DFT results

1. C12H10Cl2HgN4O2 (P2/c): r²SCAN+rVV10 avg. Bader vol. (Hg) 22.8 Å^3, avg. Bader vol. (C) 9.2 Å^3, avg. Bader vol. (O) 17.3 Å^3, avg. Bader vol. (N) 13.1 Å^3, avg. Bader vol. (H) 5.4 Å^3, avg. Bader vol. (Cl) 33.0 Å^3